Ti₃Cr₂N₅ (Immm), (001) face, 7.3 Å thick layer
functional: r²SCAN
calculated band gap: 0.00 eV

Sr₂Zn₃Ga₄Ge (P4̄m2), neutral antisite Ge on the Zn sublattice (GeZn) (5-fold site), 30-atom simulation cell
functional: r²SCAN
DOS near EF (about ±0.4 eV): 0.288 states/eV per atom

Hf₂Ge (I4/mcm), W on the Ge site (WGe), 1/8 substitution
functional: GGA-PBEsol
energy of substitution: 3.48 eV

Mg₃Zn₄O₇ (C2), N on the O site (NO) (site 3 of 4), 1/14 substitution
functional: HSE
remark: doubtful
calculated widest band gap in the vicinity of the Fermi level: 1.979 eV

Hf₃Zn₂In, (101) surface slab, ~12 Å slab cut parallel to {301} of the tetragonal parent structure, with Ag occupying the outermost Zn sites
functional: GGA-PBEsol
vacuum work function: 4.02 eV

FePdNi₆ (P6̄m2), neutral antisite Fe on the Ni sublattice (FeNi) (site 1 of 2), 24-atom cell, μi = μi(pure element)
functional: HSE
remark: doubtful: it includes the strain energy of another functional's geometry
E_form: -1.09 eV

K₅AuI₄ (I4/mmm), neutral K vacancy defect (VK) (next to 6 I), 30-atom simulation cell
functional: SCAN+rVV10
net spin magnetisation per cell: 1 Bohr magnetons
maximum spin magnetic moment on a single atom: 0.273 Bohr magnetons

RhNiZn₂ (Fm3̄m)
functional: GGA-PBEsol
DOS near EF (about ±0.4 eV): 0.403 states/eV per atom

IrPTe (Pmn21), (010) surface, 4.9 Å film
functional: GGA-PBEsol
remark: doubtful
vacuum work function: 4.84 eV

CsLi₂H₃O₃ (P2₁/m), K on the Cs site (KCs), 1/4 substitution
functional: r²SCAN
calculated widest band gap in the vicinity of the Fermi level: 5.190 eV
calculated energy separation between the highest filled and lowest empty states: 5.190 eV

WSnS₄ (Pmmn), two-dimensional structure, 1 ML
functional: rVV10
DOS near EF (about ±0.2 eV): 0.352 states/eV per atom

TiAuZn₂, (110) surface slab, around 9 angstroms thick, outermost zinc swapped out for silver
functional: HSE
DOS near EF (about ±0.2 eV): 0.301 states/eV per atom
near-EF spin polarization: -25.21 %
maximum spin magnetic moment on a single atom: 1.119 Bohr magnetons

Ta₃W₂Fe (P4/mmm)
functional: GGA-PBEsol
DOS near EF (about ±0.4 eV): 0.667 states/eV per atom
near-EF spin polarization: 16.43 %
maximum spin magnetic moment on a single atom: 0.904 Bohr magnetons

VFe2Pt3 (P4/mmm)
functional: GGA-PBEsol
lattice parameter a: 2.686 Å
c: 11.23 Å
D_calc: 15.33 g cm⁻³
mean NN distance: 2.656 Å
avg. distance from Pt to its 12 NNs: 2.673 Å

anti-K2NiF4-type Ca₄Bi₂O
functional: r2SCAN0
calculated widest band gap in the vicinity of the Fermi level: 2.313 eV
calculated energy separation between the highest filled and lowest empty states: 2.313 eV

Ba₂Zn₂SeS₃ (Pm)
functional: GGA-PBEsol
Voigt–Reuss–Hill shear modulus: 14.73 GPa
Young's modulus (Voigt–Reuss–Hill average): 37.70 GPa
mixing enthalpy with respect to P42/m BaZnSe₂ and P42/m BaZnS₂: -0.230 meV atom⁻¹
Voigt-Reuss-Hill Poisson ratio ν_VRH: 0.280
longitudinal acoustic velocity (polycrystalline average): 3.535 km/s
polycrystalline transverse sound velocity: 1.955 km/s

LiMgWPd₉ (I4/mmm)
functional: HSE
calculated band gap: 0.00 eV

CrPt₂Ni (I4̄m2), Fe on the Ni site (FeNi), 1/8 substitution
functional: r²SCAN
DOS near EF (about ±0.4 eV): 0.981 states/eV per atom
near-EF spin polarization: -12.82 %
net spin magnetisation per cell: 7.698 Bohr magnetons
maximum spin magnetic moment on a single atom: 3.343 Bohr magnetons

Ba₂Au₄AlGe₃ (P4̄m2), neutral Ba interstitial (Baᵢ), 30-atom simulation cell
functional: GGA-PBEsol
DOS near EF (about ±0.4 eV): 0.429 states/eV per atom

Nb₈Pt (I4/mmm), (100) face, 9.7 Å thick layer
functional: GGA-PBEsol
vacuum work function: 3.82 eV

IrAsTe (P2₁/c), (100) face, 12.4 Å thick layer
functional: r²SCAN
mean NN distance: 2.482 Å
slab thickness d between the centres of the outermost atoms: 10.56 Å
minimum nearest-neighbour distance: 2.356 Å

Eu (P6₃/mmc), (112̄0) face, 11.4 Å thick layer
functional: HSE
DOS near EF (about ±0.2 eV): 1.209 states/eV per atom
near-EF spin polarization: 36.07 %
maximum spin magnetic moment on a single atom: 7.559 Bohr magnetons

In₅GaPSb₅ (Cm), Mg on the In site (MgIn) (site 1 of 5), 1/15 substitution
functional: r²SCAN
energy of substitution: 0.00 eV

Ta₃W₄ (I4/mmm), (101) face, 9.5 Å thick layer
functional: PET-MAD-S 1.6 (machine-learned potential)
specific surface energy: 3.57 J m⁻²

InSnBi (F4̄3m), Tl on the In site (TlIn), 1/8 substitution
functional: r²SCAN
DOS near EF (about ±0.4 eV): 0.405 states/eV per atom

HfSnS₄ (P2₁/m), two-dimensional structure, 1 ML
functional: HSE12
electron affinity (EA): 4.89 eV

LiAl₄InS₄Se₄ (P4̄2m)
functional: MS2
remark: doubtful: it includes the strain energy of another functional's geometry
formation energy: -1.05 eV/atom

Sc₅Rh₄Sn (P4/mmm), (110) face, 6.7 Å thick layer
functional: HSE
vacuum work function: 3.99 eV

ordered Ga₀.₁₂₅Al₀.₈₇₅N (Fmm2), neutral N vacancy defect (VN) (site 2 of 5), 64-atom simulation cell
functional: DSH
calculated widest band gap in the vicinity of the Fermi level: 2.355 eV
calculated energy separation between the highest filled and lowest empty states: 2.088 eV
net spin magnetisation per cell: 1 Bohr magnetons
maximum spin magnetic moment on a single atom: 0.080 Bohr magnetons

Cu2HgSiSe2Te2 (Fmm2), (110) surface, 14.8 Å film
functional: r²SCAN
specific surface energy: 0.45 J m⁻²

CsLiI2 (P4/nmm), neutral I interstitial, 64-atom cell
functional: MVS
net spin magnetisation per cell: 1 Bohr magnetons
maximum spin magnetic moment on a single atom: 0.298 Bohr magnetons

MgMnBi₂S₄Br₂ (C2/m), (010) face, 7.8 Å thick layer
functional: r²SCAN
remark: not the ground state
maximum spin magnetic moment on a single atom: 4.446 Bohr magnetons